| Formula | System | Theory | Remark | Magnetic moment of the Ni solute [μB] |
|---|---|---|---|---|
| Ni at the Σ5 (210)[001] symmetric tilt grain boundary in fcc Rh | substituting for Rh, 1.24 solute atoms per nm² | GGA-PBEsol | the functionals differ on the solute's moment | 0.00 |